{"formula": "HgAsP", "sg": "R3m, rhombohedral", "xc": "r²SCAN+rVV10", "incompressibility [GPa]": 30}
{"formula": "Cu28LuLa3O48", "sg": "Fm-3, cubic", "xc": "r²SCAN+U", "highest magnetic moment on any atom [μ_B]": 0.85, "magnetisation μ0M [T]": 0.00}
{"formula": "ZrTa2C2", "sg": "R-3m", "case": "(01-15) surface", "xc": "r²SCAN", "E_surf [J/m2]": 2.2}
{"formula": "AlAuV6(100)", "sg": "Pm-3, cubic", "xc": "r²SCAN", "E_surf [J/m2]": 2.3}